- Al2MgN4Si (Pmn21, No. 31): r2SCAN, at 0 K, by one route P_s 133.2 μC/cm²